First-principles data

Calculations on ZrIrSi (P-62m) with MS2 (remark: doubtful: it includes the strain energy of another functional's geometry) yield a formation energy of -1.03 eV/atom. Calculations on Zr4PdSi4 (C2/m) with hybrid DFT (HSE06) (remark: doubtful: it includes the strain energy of another functional's geometry) yield a formation energy of -1.06 eV/atom. With SOGGA11, we obtain for ZrTa3Si2 (Fmm2, no. 42) a formation energy of -0.52 eV/atom. Calculations on HAlSO5 (C2/c, no. 15) with PBEsol+D3(BJ) (remark: doubtful: it includes the strain energy of another functional's geometry) yield a formation energy of -2.02 eV/atom. Calculations on Al6As5Sb (P3m1, no. 156) with DFT (PBEsol) yield a formation energy of -0.36 eV/atom. With DFT (r2SCAN), we obtain for TlRbSn2O3 (R-3m) a formation energy of -1.33 eV/atom. With RPA@PBEsol, we obtain for CoNi3Mn2 (P3m1, no. 156) (remark: doubtful: it includes the strain energy of another functional's geometry) a formation energy of 0.03 eV/atom. Calculations on InSbS2 (C2/m) with PET-OMat-S (machine-learned potential) yield a formation energy of -0.36 eV/atom.